According to HSE06 + transition-state theory with r2SCAN prefactors, H_i in a-Ga-Zn-O (Ga:Zn = 1:1) (162-atom cell, configuration 2) (remark: a learned potential made the glass; the activation energy is too high, to judge by measurements) has an activation energy of the defect's diffusivity (charge +1, 100 to 400 °C) of 1.14 eV and a log10 of the diffusivity's Arrhenius prefactor in cm²/s (charge +1, 100 to 400 °C) of -1.2.